Within r2SCAN+rVV10, the reaction [C5H14NSi]* + Ru(dmpd)2 → dmpd* + [C5H14NSi]Ru(dmpd)* (Ru(dmpd)2 = bis(2,4-dimethylpentadienyl)ruthenium) at a full inhibitor layer of (dimethylamino)trimethylsilane (bound by SiMe3(NMe2) → SiC5H14N* + ½ H2; 1.9 per nm²) on clean (0001) surface of ruthenium (1.57 nm² supercell) (remark: not checked against measurements; from a constrained structure, not a true saddle) is found to have a reaction barrier from the adsorbed state of 3.93 eV.
The reaction Ru(acac)3 → C15H20O6Ru* + H* (by C-H scission; Ru(acac)3 = tris(acetylacetonato)ruthenium) on clean (111) surface of copper (1.48 nm² supercell) was studied in rev-vdW-DF2//r2SCAN+rVV10 (remark: r2SCAN+rVV10 missed its lab check on barriers; a lower, reacted state exists), where its reaction barrier from the adsorbed state equals 0.82 eV.
The reaction HfCl4 → HfCl3* + Cl* on aminated monoclinic HfO2(001), with 3.8 bridging NH2 and 3.8 bridging OH per nm² (1.06 nm² cell) was studied in rev-vdW-DF2//r2SCAN+rVV10 (remark: r2SCAN+rVV10 missed its lab check on barriers; a lower path may exist; the slab has a lower form), where its reaction barrier from the adsorbed state equals 1.67 eV and its saddle-point energy relative to the isolated reactants equals -0.27 eV.
Within rev-vdW-DF2//r2SCAN+rVV10, the reaction Ru(tmm)(CO)3 → Ru(tmm)(CO)2* + CO (Ru(tmm)(CO)3 = tricarbonyl(trimethylenemethane)ruthenium) on α-cristobalite SiO₂(101) surface with 4.9 NH₂ groups per nm² (1.63 nm² supercell) (remark: r2SCAN+rVV10 missed its lab check on barriers; a lower path may exist; the slab has a lower form; the surface is metastable, as it has a lower form) is found to have a reaction barrier from the adsorbed state of 1.57 eV and a saddle-point energy relative to the isolated reactants of 1.10 eV.
The reaction [C8H17O3P]H* + Ru(EtCp)2 → [C8H17O3P]Ru(EtCp)* + EtCpH (Ru(EtCp)2 = bis(ethylcyclopentadienyl)ruthenium) at a full inhibitor layer of octylphosphonic acid (bound by OctPO3H2 → PC8H18O3* + ½ H2; 5.0 per nm²) on bare TiN(100) (1.78 nm² cell) was studied in rev-vdW-DF2//r2SCAN+rVV10 (remark: not checked against measurements; from a constrained structure, not a true saddle; its electronic state is in doubt), where its reaction barrier from the adsorbed state equals 8.48 eV.
The reaction aniline → NHPh* + H* (by N-H scission, with the H going to the surface's N) on distorted bare cubic TaN(100) surface (1.54 nm² supercell) was studied in rev-vdW-DF2//r2SCAN+rVV10 (remark: r2SCAN+rVV10 missed its lab check on barriers; a structure isn't fully relaxed; its electronic state is in doubt; the ideal slab's distortion is peculiar to this cell), where its reaction barrier from the adsorbed state equals 1.36 eV and its saddle-point energy relative to the isolated reactants equals -0.77 eV.
The reaction Ge-H* + MoOCl4 → Ge-(MoOCl4·H)* on Si₀.₅Ge₀.₅(100) with Si-OH and Ge-H on every dimer, zigzagging between the two sides of the row (1.22 nm² supercell) was studied in HSE06-D3(BJ)//r2SCAN+rVV10 (remark: r2SCAN+rVV10 missed its lab check on barriers; an electron probably moves on adsorption; one random arrangement of the alloy), where its reaction barrier from the adsorbed state equals 1.41 eV.
Within optB88-vdW//r2SCAN+rVV10, the reaction Ge-H* + HfCl4 → Ge-Cl* + HfHCl3 on H/Ge(100)-(2×1) at one H per dimer atom (1.28 nm² supercell) (remark: r2SCAN+rVV10 missed its lab check on barriers) is found to have a reaction barrier from the adsorbed state of 1.10 eV and a saddle-point energy relative to the isolated reactants of 0.47 eV.
Within HSE06-D3(BJ)//r2SCAN+rVV10, the reaction Si-H* + RuCp2 → Si-Ru(C5H5)* + CpH (with further changes of bonds; RuCp2 = bis(cyclopentadienyl)ruthenium) on Si(100)-(2×1), with one OH and one H on each dimer, and every OH on the same side of the row (1.18 nm² cell) (remark: r2SCAN+rVV10 missed its lab check on barriers) is found to have a reaction barrier from the adsorbed state of 2.51 eV and a saddle-point energy relative to the isolated reactants of 1.63 eV.
Within HSE06-D3(BJ)//r2SCAN+rVV10, the reaction N-H* + Mo(PhEt)2 → N-Mo(PhEt)(PhEt·H)* (Mo(PhEt)2 = bis(ethylbenzene)molybdenum) on β-Si₃N₄(0001) with 6.0 OH/nm² and 6.0 NH/nm² (1.50 nm² supercell) (remark: r2SCAN+rVV10 missed its lab check on barriers; a lower path may exist; a structure isn't fully relaxed; its electronic state is in doubt; the slab has a lower form) is found to have a reaction barrier from the adsorbed state of 4.96 eV and a saddle-point energy relative to the isolated reactants of 3.96 eV.
Within rev-vdW-DF2//r2SCAN+rVV10, the reaction Ru(acac)3 → Ru(acac)2* + acac* (Ru(acac)3 = tris(acetylacetonato)ruthenium) on clean (111) surface of platinum (1.67 nm² supercell) (remark: r2SCAN+rVV10 missed its lab check on barriers; a higher saddle may lie on the way; its electronic state is in doubt; the adsorbed molecule has a nearly broken bond; the saddle may be that of another motion) is found to have a reaction barrier from the adsorbed state of 0.89 eV.
The reaction [C4H9S]* + Ru(EtCp)2 → EtCp* + [C4H9S]Ru(EtCp) (Ru(EtCp)2 = bis(ethylcyclopentadienyl)ruthenium) at a full inhibitor layer of butanethiol (bound by BuSH → C4H9S* + ½ H2; 6.5 per nm²) on clean (110)-oriented NiAl surface (0.92 nm² supercell) was studied in r2SCAN+rVV10 (remark: not checked against measurements; a surface atom is drawn up, over an unknown barrier; an inhibitor lifts off the surface, over an unknown barrier; crowded by its periodic images; from a constrained structure, not a true saddle), where its reaction barrier from the adsorbed state equals 5.45 eV.
Within RPBE//r2SCAN+rVV10, the reaction C3H4F3S* → C3H3F3 + SH* at a full inhibitor layer of CF3C2H4SH (bound by CF3C2H4SH → C3H4SF3* + ½ H2; 5.9 per nm²) on bare Mo(110) (1.54 nm² cell) (remark: r2SCAN+rVV10 missed its lab check on layers' densities and losses; from a constrained structure, not a true saddle; the products lie above the transition state; the saddle may be that of another motion) is found to have an activation barrier of 1.80 eV.
The reaction RuCp2 → C10H9Ru* + H* (by C-H scission; RuCp2 = bis(cyclopentadienyl)ruthenium) on amorphous RuO₂ film on Ru(0001) bearing 3.8 OH/nm² (model of the native oxide on Ru) (1.57 nm² supercell) was studied in r2SCAN+rVV10 (remark: this method missed its lab check on barriers; a higher saddle may lie on the way; a lower path may exist; one patch of a glass that a learned potential made), where its reaction barrier from the adsorbed state equals 1.76 eV and its saddle-point energy relative to the isolated reactants equals 0.65 eV.
The reaction Ru(PhEt)* + H2 → Ru(H2)* + PhEt on amorphous MoO3 with 4.1 OH per nm² (a model of molybdenum's native oxide), carrying the product of Ru(PhEt)(Et-chd) → Ru(PhEt)* + Et-chd (1.46 nm² supercell) was studied in optB88-vdW//r2SCAN+rVV10 (remark: not checked against measurements; a lower path may exist; a structure isn't fully relaxed; from a constrained structure, not a true saddle; includes a rearrangement of the surface; its electronic state is in doubt; one patch of a glass that a learned potential made; the precursor's own reaction is doubtful), where its reaction barrier from the adsorbed state equals 0.64 eV.